rev-vdW-DF2 run on Al(C2H5)2(dmap) adsorbed on Al/Ni-terminated NiAl(110), dmap: 1-dimethylamino-2-propoxide finished: intra-adsorbate Al–O bond length = 1.92 angstrom, intra-adsorbate C–O bond length = 1.45 angstrom, maximum C-N bond length within the adsorbate = 1.50 angstrom
rev-vdW-DF2 run on adsorbed [Al(N(CH₃)₂)2(acac)] on the aluminum/cobalt-terminated (110) surface of CoAl, acac: acetylacetonate finished: intra-adsorbate Al–O bond length = 1.80 angstrom, maximum C-O bond length within the adsorbate = 1.48 angstrom, maximum Al-N bond length within the adsorbate = 1.90 angstrom, maximum C-N bond length within the adsorbate = 1.49 angstrom